Computed values

| Formula | System | Method | Result |
|---|---|---|---|
| first transition state in the aqueous cleavage of the Si-Si bond of SiH3-SiH3 (a cluster model of silicon) by HF | 3 further explicit waters, etchant at 1 mol/L, associative path; at this point: Si-F forms and 2 H transfers | B3LYP-D4/C-PCM | Si–Si_LG distance (LG: leaving group) 2.342 Å; imaginary frequency (absolute value) 203 cm-1; r(Si–F, forming) 1.985 Å; angle between the forming bond and the leaving-group bond 91 degrees |
| the intermediate in the aqueous cleavage of the Si-Si bond of Si(BH3⁻)(SiH3)(OH)-SiH3 (a cluster model of silicon with boron) by water | 3 further explicit waters, in pure water, direct path with no adduct; at this point: with the bond broken and a new group on the center | B3LYP-D4/C-PCM | Si–Si_LG distance (LG: leaving group) 4.372 Å |
| the first transition state in the aqueous cleavage of the Si-Si bond of SiH2(OH)-SiH2OH (a cluster model of silicon) by OH⁻ | 3 further explicit waters, etchant at 1 mol/L, associative path; at this point: Si-O forms and H transfer | B3LYP-D4/C-PCM | Si–Si_LG distance (LG: leaving group) 2.349 Å; imaginary frequency (absolute value) 785 cm-1; r(Si–O, forming) 2.533 Å; angle between the forming bond and the leaving-group bond 77 degrees |
| the intermediate in the aqueous cleavage of the Si-Si bond of Si(SiH3)(SnH3)(OH)-SiH3 (a cluster model of SiGeSn) by HF | 3 further explicit waters, etchant at 1 mol/L, associative path; at this point: adduct | B3LYP-D4/C-PCM | Si–Si_LG distance (LG: leaving group) 2.340 Å; silicon–fluorine distance in the new bond 1.720 Å; angle between the newly formed bond and the leaving-group bond 100 degrees |